Simulation summary

formula; space group; method; calculated band gap [eV]
tetragonal Cs2YbCdBi2; P-4m2, #115; r2SCAN+rVV10; 0.08